Simulation summary

- monoclinic Mo4Te3S5 (Cm): PET-OMat-S+D3(BJ) (machine-learned potential) formation energy from the elements -0.73 eV atom⁻¹